DFT results

RPA@PBEsol//r2SCAN+rVV10 run on InMe3 adsorbed on bare Cu(111), coverage 1.14 per nm², intact (remark: not checked against measurements; at best metastable, as a reacted form is lower in r2SCAN+rVV10) finished: E_ads (negative for stable adsorption) = -0.65 eV
transition-state theory on CCSD(T)//PBE0-D3(BJ) run on gas-phase reaction GaCl2(NEtMe) → GaCl2(NHMe) + C2H4 (remark: not checked against measurements) finished: log10(k∞/s⁻¹) at 200 °C = -20.5, log10(k∞/s⁻¹) at 300 °C = -14.6, log10(k∞/s⁻¹) at 400 °C = -10.4